First-principles data

When a (010) slab of TaWO₄ [Cmmm, No. 65] (thickness t = 10.6 Å) is calculated with PBE (remark: doubtful), the N(E) within ~0.2 eV of EF is 0.427 states/eV per atom.